DFT results

bare Si(100), with buckled dimers (p(2×2)), (tert-butyl)phosphine adsorbed, 1.18 nm² cell
functional: r²SCAN+rVV10
molecular adsorption energy (negative if bound): -1.79 eV

amorphous TiO$_2$ film surface with an areal OH density of 4.1/nm², acetylacetone (enol) adsorbed, supercell area of 1.46 nm²
functional: ωB97M-V//r²SCAN+rVV10
remark: not checked against measurements; one patch of a glass that a learned potential made
molecular adsorption energy (negative if bound): -1.22 eV